When a (100)-oriented surface of Cd4MnS4Se [I-4, no. 82] (4.6 Å slab) is calculated with r2SCAN, the magnetic moment per atom is 0.50 Bohr magnetons per atom. When a (11-20)-oriented surface of ordered MnAs0.5Sb0.5 [P-6m2, no. 187] (5.6 Å slab) is calculated with HISS, the magnetic moment per atom is 2.00 Bohr magnetons per atom. When Mn3FeCo4 [Pmm2, no. 25] is calculated with PBEsol (remark: doubtful), the magnetic moment per atom is 0.20 Bohr magnetons per atom. When a (11-20)-oriented surface of RuNiCu2 [R3m, no. 160] (3.9 Å slab) is calculated with HSE06 (remark: doubtful: the cells may be in different spin or electronic states, so their differences needn't come from the stated change), the magnetic moment per atom is 0.62 Bohr magnetons per atom. When a (10-10)-oriented surface of HfMn2 [P6_3/mmc, no. 194] (12.6 Å slab) is calculated with PBEsol (remark: doubtful), the magnetic moment per atom is 0.37 Bohr magnetons per atom. When Co4Pd3Pt3Ni2 [P1, no. 1] is calculated with r2SCAN, the magnetic moment per atom is 0.97 Bohr magnetons per atom. When Ca2MnBiO6 [C2/m, no. 12] is calculated with HSE06, the magnetic moment per atom is 0.36 Bohr magnetons per atom. When a (010)-oriented surface of TaFeGe [Pnma, no. 62] (7.6 Å slab) is calculated with PBEsol, the magnetic moment per atom is 0.38 Bohr magnetons per atom. We ran LDA on a (001)-oriented surface of Ti6CoCu5 [C2/m, no. 12] (6.3 Å slab) and found that its magnetic moment per atom is 0.20 Bohr magnetons per atom. We ran PBEsol on VNi5P [P4/mmm, no. 123] and found that its magnetic moment per atom is 0.14 Bohr magnetons per atom. In the lab, MnNi3 (Pm-3m) shows a saturation moment per atom of 1.015 μB (ordered, annealed 3 weeks at 470 C, extrapolated to infinite field and 0 K, specific magnetization). We ran OFR2 on Cu3Au-type MnNi3 and found that its magnetic moment per atom is 1.27 Bohr magnetons per atom. We ran r2SCAN on a (110)-oriented surface of MgVO3 [Cmcm, no. 63] (4.7 Å slab) and found that its magnetic moment per atom is 0.20 Bohr magnetons per atom. We ran optPBE-vdW on a (110)-oriented surface of RhPd4Ni4 [I4/mmm, no. 139] (22.4 Å slab) and found that its magnetic moment per atom is 0.59 Bohr magnetons per atom. We ran HSE06 on a film, in (100) orientation, of FePt2Ni8 (thickness: approx. 12 Å, indexing: ordered cell, substitution: Pd for outermost Pt) and found that its magnetic moment per atom is 1.00 Bohr magnetons per atom. When a (001)-oriented surface of manganese diantimonide (MnSb2) [Pa-3, no. 205] (6.5 Å slab) is calculated with r2SCAN, the magnetic moment per atom is 1.09 Bohr magnetons per atom. We ran PBEsol on the (010) surface of MnOF2 [P21/c] (7.4 Å film) and found that its magnetic moment per atom is 1.00 Bohr magnetons per atom. We ran LDA on Hf4MnFe3 [P4/mmm, no. 123] and found that its magnetic moment per atom is 0.03 Bohr magnetons per atom. We ran r2SCAN+rVV10 on a (110)-oriented surface of MnRh2Ga [Fm-3m, no. 225] (10.6 Å slab) and found that its magnetic moment per atom is 1.16 Bohr magnetons per atom. We ran LDA+U on the (100) surface of VBiO3 [Pnma] (8.4 Å film) and found that its magnetic moment per atom is 0.40 Bohr magnetons per atom. When a film, in (010) orientation, of CoPt3Ni3 (thickness: approx. 7 Å, indexing: ordered cell, substitution: Pd for outermost Pt) is calculated with BLYP, the magnetic moment per atom is 0.72 Bohr magnetons per atom. When a film, in (110) orientation, of Nb4VC5 (approx. thickness: 9 Å, orientation: {321} (parent cubic basis), substitution: Cr for outermost Nb) is calculated with PBEsol, the magnetic moment per atom is 0.08 Bohr magnetons per atom. We ran r2SCAN on a (100)-oriented surface of Cd4FeOSe4 [I-4, no. 82] (18.1 Å slab) and found that its magnetic moment per atom is 0.40 Bohr magnetons per atom. When a two-dimensional crystal of SbVS4 [C2/m, no. 12] (1-layer-thick film) is calculated with HSE03, the magnetic moment per atom is 0.33 Bohr magnetons per atom. We ran HSE06 on a (10-10)-oriented surface of Ti2Cu3Al [P6_3/mmc, no. 194] (12.8 Å slab) and found that its magnetic moment per atom is 0.55 Bohr magnetons per atom. We ran HSE06 on ordered Hf0.75Zr0.25CoNiIn [P-43m, no. 215] and found that its magnetic moment per atom is 0.50 Bohr magnetons per atom. We ran r2SCAN on Gd2CCl [R-3m, no. 166] and found that its magnetic moment per atom is 3.65 Bohr magnetons per atom. When a (11-20)-oriented surface of chromium diboride (CrB2) [R-3m, no. 166] (8.7 Å slab) is calculated with PBEsol, the magnetic moment per atom is 0.14 Bohr magnetons per atom. We ran PBEsol on Fe2Pt2PdNi3 [C2/m, no. 12] and found that its magnetic moment per atom is 1.18 Bohr magnetons per atom. We ran r2SCAN+rVV10 on a (001)-oriented surface of FePt2Ni6 [C2/m, no. 12] (14.4 Å slab) and found that its magnetic moment per atom is 0.94 Bohr magnetons per atom. We ran PBEsol on a (001)-oriented surface of MoGe2O6 [C2/c, no. 15] (5.3 Å slab) and found that its magnetic moment per atom is 0.00 Bohr magnetons per atom. When the (001) surface of Ni8Sb [I4/mmm] (7.2 Å film) is calculated with PBEsol (remark: doubtful), the magnetic moment per atom is 0.35 Bohr magnetons per atom. When MnCo2NiPt4 [Fmm2] is calculated with PBEsol, the magnetic moment per atom is 1.18 Bohr magnetons per atom.